Simulation summary

Sr₄Fe₄O₁₁ in Cmmm, No. 65, S on the O site (site 1 of 3), 1 out of 22 | r²SCAN (remark: not the ground state) | substitution energy: 3.39 eV